First-principles data

ZrTiWSi2 (space group Cmmm) / r2SCAN / calculated density 7.913 g/cc / mean nearest-neighbour (NN) spacing 2.522 Å / cell parameter a 9.214 Å / b-axis lattice constant 9.466 Å / unit-cell parameter c 3.648 Å / average distance from Ti to its 6 nearest neighbors 2.634 Å
Sn2O3 (space group R-3) / r2SCAN+rVV10 / cell parameter a 5.326 Å / unit-cell parameter c 20.46 Å / calculated density 5.657 g/cc / mean nearest-neighbour (NN) spacing 2.084 Å / average distance from Sn to its 3 nearest neighbors 2.108 Å
Mo9W10Hf2C21 (space group P31m), two solute atoms near each other / r2SCAN / D(E) averaged from about 0.4 eV below to about 0.4 eV above EF 0.289 states/eV per atom
Pd7Pt3 (space group C2/m), (100) surface plane, film thickness 6.9 Å / HSE06 (remark: doubtful) / D(E) averaged from about 0.2 eV below to about 0.2 eV above EF 0.955 states/eV per atom
CuBC4N4 (space group P-43m), Al_{Cu}, 1 out of 4 / TASK / computed largest energy gap near the Fermi level 2.486 eV / computed HOMO-LUMO gap 0.000 eV
Fe6BSiGe (space group P-6) / PBEsol / calculated density 7.702 g/cc / mean nearest-neighbour (NN) spacing 2.241 Å / cell parameter a 6.177 Å / unit-cell parameter c 2.914 Å / average distance from Ge to its 9 nearest neighbors 2.443 Å / average distance from Si to its 9 nearest neighbors 2.378 Å
Ti3Pb2SrO9 (space group Pm), Nb_{Ti} (site 2 of 3), 1 out of 6 / r2SCAN+SOC / energy of substitution 1.63 eV
ZrHf2SeTe5 (space group P3m1), Y_{Hf} (next to 3 Se and 3 Te), 12.5% Y doping / r2SCAN+D3(BJ) / D(E) averaged from about 0.4 eV below to about 0.4 eV above EF 0.193 states/eV per atom
CaSr11 (space group P4/mmm), neutral Sr_{i}, supercell size: 24 atoms, chemical potential limit: Sr-rich / SevenNet-l3i5 (machine-learned potential) / formation enthalpy 2.08 eV
CdHgZn2Te4 (space group Pm) / GAM / volume 35.2 Å^3/atom
SnPb4S2Se3 (space group Cm) / TM (remark: doubtful: it includes the strain energy of another functional's geometry) / ΔHf -0.55 eV/atom
Ca2MgNi2 (space group Immm), (100) surface, 10.3 Å film / WC / WF 2.41 eV
TlK2SbCl6 (space group R3) / MN12-SX / computed largest energy gap near the Fermi level 3.527 eV / computed HOMO-LUMO gap 3.527 eV
GaAlPt5Y (space group Fmm2) / r2SCAN / D(E) averaged from about 0.4 eV below to about 0.4 eV above EF 0.232 states/eV per atom / mixing enthalpy with respect to I4/mmm YPt5Al2 and I4/mmm YPt5Ga2 1.109 meV atom⁻¹
SrBa2Cl6 (space group P-62m), I_{Cl} (12-fold site), 1 out of 36 / HSE06 / cell parameter a 8.105 Å / unit-cell parameter c 4.519 Å / average bond length at the dopant site (12 nearest neighbors) 3.550 Å / relative change in mean atomic volume 1.694 %
A7 Sb / r2SCAN+SOC / D(E) averaged from about 0.4 eV below to about 0.4 eV above EF 0.147 states/eV per atom